* MoCo4Ga3 intermetallic (space group P4/mmm, no. 123): r2SCAN meta-GGA formation energy -0.09 eV per atom
* BaLaO6I (space group P312, no. 149), fixed BaLuO6I cell: HSE06 hybrid DFT theoretical smallest direct gap 4.074 eV, hole mass (harmonic mean over directions) 1.351 m_e
* Pb3SnS4 (lead tin sulfide) (space group C2/c, no. 15), under uniaxial strain of -0.5% in the [001] direction: N12 energy relative to the unstrained cell 0.154 meV/atom, uniaxial stress, positive in tension -0.314 GPa
* Mg2Pt4B (space group Cmmm), -1% biaxial strain in the (001) plane: MS-PBEl density of states within about 0.2 eV of the Fermi level 0.299 states/eV per atom